Simulation summary

- L12 Pd3Pt: DFT (PBEsol) mixing energy relative to Pt and Pd in the Fm-3m structure -19.22 meV/atom
- L10 PdPt: rSCAN (remark: doubtful: it includes the strain energy of another functional's geometry) mixing energy relative to Pt and Pd in the Fm-3m structure -30.65 meV/atom